DFT results

InGaZnO$_{4}$ in a low-density amorphous state at 5.53 g/cm³, In atom (bonded to 4 O; to 5 O without the defect; 3.69 Å from the defect) at interstitial H (charge +1; as a hydroxyl; nearest metals Zn at 2.4 Å, In at 2.6 Å, In at 2.7 Å, Ga at 2.9 Å and In at 3.4 Å) by r2SCAN (remark: such values missed their lab check, which had only other elements; a learned potential made the glass; includes a lasting rearrangement of the glass; the sign means little, as η is near 1) → quadrupole coupling constant C_Q of ¹¹⁵In 242 MHz, EFG asymmetry parameter η 0.95